Crystal, Symmetry, Case, Functional, Remark, Result, expt.
calcium metatantalate, C2/m, -, DFT-HSE06, -, calculated widest gap near the Fermi level 5.869 eV; calculated gap between filled and empty levels 5.869 eV, CaTa2O6 (phase not stated): band gap 4.0 eV
Ga2S2Se, I41md, -, evGW0@r2SCAN, -, calculated widest gap near the Fermi level 4.061 eV; calculated gap between filled and empty levels 4.061 eV, -
2H-tin(IV) sulfide, P-3m1, "Bi atom occupying a Sn lattice site (BiSn), 1 in 9", HSE06+D3(BJ), "doubtful: the moment doesn't fit the electron count, so bands are partly filled on this k-mesh", calculated widest gap near the Fermi level 1.113 eV; calculated gap between filled and empty levels 0.000 eV; net spin moment of the cell 0.750 μB; largest spin moment on one atom 0.074 μB, "undoped SnS2 (hexagonal, P-3m1): band gap 2.3 eV"
SnGeSe2, Cm, -, r2SCAN+rVV10, -, calculated widest gap near the Fermi level 0.279 eV; calculated gap between filled and empty levels 0.279 eV, -